Formula  Space group  System  Method  Mean distance to the nearest neighbour [Å]  Distance between the film's outermost nuclei [Å]  Shortest distance between two atoms [Å]
NbTiO$_{4}$  Imm2  (100) face, 5.9 Å slab  PBEsol  1.847  5.341  1.830